Simulation summary

| compound | space group | system | method | remark | result |
|---|---|---|---|---|---|
| HNO3 adsorbate on the (101) surface of α-cristobalite SiO2 with a single silanol coverage of 4.9 per nm² | - | molecular adsorbate, areal density 0.61 nm⁻² | r2SCAN+rVV10 | this method missed its lab check | adsorption energy E_ads (negative = exothermic) -0.75 eV |
| atomic H adsorbed on Ir(111) precovered with 23.6 B per nm² | - | 1.61 nm² cell | rev-vdW-DF2 | this method missed its lab check on clean surfaces; the search may have missed a lower arrangement of the layer | formation energy relative to H2(g) -0.76 eV |
| bare (111) face of copper | - | HfCl4 adsorbed on a full inhibitor layer of pyridine (bound by pyridine → C5H4N* + ½ H2; 4.7 per nm²), 1.48 nm² surface unit cell, gas-phase pressure of 10 Pa | transition-state theory on r2SCAN+rVV10 | not checked against measurements; with estimated vibrations | log10(θ) at adsorption-desorption equilibrium for the intact molecule, 250 °C, reactions ignored -9.8 |
| amorphous HfO2 film with TaN(001) top and bottom electrodes | - | Ta atom (bonded to 6 N at 2.15 to 2.27 Å and 1 Ta at 2.85 Å; 4.3 Å into the electrode from the electrode's outer plane) in a stack | LAK ΔSCF on r2SCAN geometries | atoms' shifts narrowly missed their lab check; one small model of the interface | Ta 4f binding energy relative to gas-phase TaF5 (solid referenced to the Fermi level, gas to the vacuum level) -11.73 eV; Ta 4f BE shift vs. the electrode-interior average -0.08 eV |
| Si vacancy with added 4 H near the interface of nitrided SiO2 on 4H-SiC(11-20) | - | 4H-SiC side, 2.2 Å from interface no. 1 | HSE06 | one site in one model | total spin moment in charge state +1 1 μ_B; max. Hirshfeld spin per atom (C, q = +1) 0.56 μ_B |
| the gas-phase dissociative ionization e⁻ + InHF → InH + F⁺ + 2 e⁻ | - | - | CCSD(T)//ωB97X-D3(BJ) | not checked against measurements | thermochemical reaction threshold ΔE(0 K) 20.88 eV |
| AlN(10-10), with one NH2 on each top Al and one H on each top N, after adsorbing 4.3 HF per nm² | - | surface area of 0.93 nm² per cell | RPBE//r2SCAN+rVV10 | - | modification-induced vacuum level shift, measured against the potential deep inside the slab -0.32 eV |
| beta-MgPd3 | Pm-3m | - | PBEsol | not checked against measurements | Fermi surface area (both spin channels included) 40.5 Å⁻²; ⟨v_F⟩ 5.55 ×10⁵ m/s; electronic density of states at the Fermi energy, N(E_F) 1.05 states/(eV atom) |
| solid-phase Ru(acac)3 (acac = acetylacetonate) | - | P21/c molecular crystal, primitive cell of 4 formula units, disorder represented by an ordered model | rev-vdW-DF2 | - | d_avg(Ru–O) 2.006 angstrom; smallest intermolecular O–H separation 2.28 angstrom; smallest intermolecular C–H separation 2.76 angstrom; shortest intermolecular H···H distance 2.22 angstrom; smallest intermolecular Ru–C separation 4.33 angstrom |
| bare (0001) face of ruthenium | - | reaction Ru(dmbd)(CO)3 → Ru(dmbd)(CO)2* + CO* (Ru(dmbd)(CO)3 = tricarbonyl(2,3-dimethylbutadiene)ruthenium) at a full inhibitor layer of 3-hexyne (bound by hexyne → C6H9* + ½ H2; 3.2 per nm²), 1.57 nm² surface unit cell, gas-phase pressure of 10 Pa | transition-state theory on rev-vdW-DF2//r2SCAN+rVV10 | not checked against measurements; with estimated vibrations | lg(r_net / s⁻¹) per site, competing pathways excluded, T = 150 °C -22.4; lg(r_net / s⁻¹) per site, competing pathways excluded, T = 250 °C -18.7; lg(r_net / s⁻¹) per site, competing pathways excluded, T = 350 °C -16.1 |
| InGaZnO4 in a low-density amorphous state at 4.75 g/cm³ | - | O atom (bonded to 2 In and 1 Ga; 3.57 Å from the defect) at an O vacancy holding two H (charge +2; as one H on metal and a hydroxyl; the missing O was bonded to 1 In, 1 Ga and 1 Zn; nearest metals Ga at 1.8 Å, In at 2.1 Å, Zn at 2.6 Å, Ga at 3.1 Å and Zn at 3.8 Å) | r2SCAN | such values missed their lab check; a learned potential made the glass | ¹⁷O QCC (C_Q) 5.97 MHz; η_Q 0.10 |
| rutile TiO2 with 4 Al for Ti and 4 Ta for Ti in 8 formula units | - | lowest arrangement found, stress-free, space group P-421m, the ideal rutile cell's axes a ≤ b, single domain at 0 K and fixed strain | r2SCAN+rVV10 with PBEsol's Born charges and ε∞ | this method missed its lab check; undoped rutile TiO2 comes out much too soft | mean zero-frequency dielectric permittivity ε(0) 25.9; ε_a(0) 29.9; static dielectric constant along b 29.9; static dielectric tensor component ε_cc 17.9 |